Calculated properties

r2SCAN-D4/SMD//B3LYP-D4 gives the formation of GeH2F(OH) and SH(GeH3) from HF and S(GeH3)(GeH2OH) in aqueous solution (purely implicit solvation in pure water, undissociated molecules at 1 M) (remark: checked against only a few measurements; the continuum hydrates HF too weakly) a change in Gibbs energy on reaction at 25 °C of -22.8 kJ mol⁻¹.
rev-vdW-DF2 on r2SCAN+rVV10 geometries predicts that one Ir atom on free-standing pristine monolayer 1H-MoS2 (remark: not checked against measurements) has an energy barrier for passing through the monolayer from the landing site of 3.19 eV.
DD-PBE0 gives H at an interstitial site in amorphous In-Ga-Zn oxide (In:Ga:Zn = 1:1:4 at. ratio) (site-averaged) (remark: a learned potential made the glass; not checked against measurements; only 11 of 24 sites gave a value; in r2SCAN it would probably ionise first at some sites; a larger cell would probably lower r2SCAN's barrier at most sites) an easiest single-hop barrier for conversion of metal-bound hydrogen to hydroxyl, charge state -1 of 1.20 eV.
rev-vdW-DF2 predicts that adsorbed PCH3 on Cu(111) has a Bader charge on the adsorbate (net) of -0.14 e, an adsorption-induced work function change at a coverage of one adsorbate per 0.9 nm² of -0.66 eV and a largest harmonic frequency of the adsorbed species of 3040 cm⁻¹.
rev-vdW-DF2 predicts that adsorbed CH2CH(CH2)O on Mo(110) has a shortest C–Mo bond length between adsorbate and surface of 2.27 Å, a shortest O–Mo bond length between adsorbate and surface of 2.12 Å, a longest carbon-hydrogen bond length in the adsorbate of 1.13 Å, an adsorbate C–C bond length of 1.54 Å and an adsorbate C–O bond length of 1.50 Å.
harmonic transition-state theory on RPBE//rev-vdW-DF2 predicts that SiCl3N(CH3)2 dissociation into N(CH3)2 and SiCl3 on the Si-terminated (011) surface of IrSi (lattice axes b < a < c) (remark: only an estimate, as no saddle converged; further bonds break past the saddle) has a log10 of the reverse rate coefficient in s⁻¹ per surface site at 300 °C, for unit coverages of the reacting species of -2.2 and a log10 of the reaction probability per gas-surface collision at 300 °C of -12.6.
rev-vdW-DF2//r2SCAN+rVV10 predicts that the reaction Ga* + 3 F* + CH3SH(g) → Ga vacancy + GaF2(SCH3)(g) + HF(g) at a top Ga atom (originally bonded to 3 F and 2 O) on fluorinated β-Ga2O3(010) with 11.6×10¹⁴ F/cm² (1.37 nm² supercell) (remark: r2SCAN+rVV10 missed its lab check on which materials etch; the surface is metastable, as it has a lower form) has a ΔE_overall per atom removed of 3.66 eV.
PW6B95-D3(BJ)//ωB97X-D3(BJ) gives the homogeneous gas-phase silylation step Ga(C2H5)3 + Si2H6 → Ga(C2H5)2(SiH3) + SiH3CH2CH3 (remark: not checked against measurements) an enthalpy of activation at 298 K (singlet pathway, from separated reactants) of 111.8 kJ mol⁻¹.
r2SCAN with HSE06 band edges gives interstitial Mg in ScAl7N8 (Cm) (an ordered alloy, with the pure elements as reservoirs) (remark: a lower state may be missing; not checked against measurements) a ΔH_f (E_F = E_VBM + E_g/2) of 2.75 eV and an equilibrium charge state for a mid-gap Fermi level of 2 e.
r2SCAN+rVV10 predicts that an O atom (bonded to H and C; accepting an H bond from O) of intact adsorbed hexafluoroacetylacetone (enol) on OH-terminated m-HfO2(-111) (terminal OH: 2.3 nm⁻², bridging OH: 2.3 nm⁻²) (θ = 0.76 nm⁻²) (remark: at best metastable, as a reacted form is lower; a bond of the surface opens) has a r(O-H) of 0.97 Å, a r(O-C) of 1.43 Å, an accepted H-bond length (H···acceptor, O donor) of 1.80 Å and a vertical offset Δz from the highest non-H atom of the pre-adsorption surface of 1.2 Å.
r2SCAN + T-matrix and Boltzmann transport predicts that Mo at a substitutional site (Mo_{Si}) in silicon (1×10^20 uncharged defects per cm³, each with 2 unpaired electrons) (remark: this method missed its lab check; leaves out scattering by the defect's spin or reorientation) has a mean phonon-defect scattering rate τ⁻¹ at 1 THz from the force-constant perturbation V_K alone of 0.12 ns⁻¹, a mean phonon-defect scattering rate τ⁻¹ at 1.5 THz from the force-constant perturbation V_K alone of 0.63 ns⁻¹, a mean phonon-defect scattering rate τ⁻¹ at 2 THz from the force-constant perturbation V_K alone of 2.3 ns⁻¹, a mean phonon-defect scattering rate τ⁻¹ at 3 THz from the force-constant perturbation V_K alone of 26 ns⁻¹, a mean phonon-defect scattering rate τ⁻¹ at 4 THz from the force-constant perturbation V_K alone of 180 ns⁻¹ and a mean phonon-defect scattering rate τ⁻¹ at 6 THz from the force-constant perturbation V_K alone of 97 ns⁻¹.
r2SCAN meta-GGA predicts that an O atom (bonded to 4 In; 2.91 Å from the defect) at interstitial H (charge -1; as a hydroxyl; nearest metals Zn at 2.3 Å, In at 2.6 Å, In at 2.8 Å, Zn at 2.9 Å and In at 2.9 Å) in amorphous In-Ga-Zn-O (In:Ga:Zn = 5:1:6) (remark: such values missed their lab check; a learned potential made the glass; it may ionize in a larger cell; metals trap two of the electrons, and in HSE06 such forms are almost never as stable as charge +1) has a NQCC C_Q for ¹⁷O of -3.45 MHz and an electric field gradient asymmetry parameter of 0.81.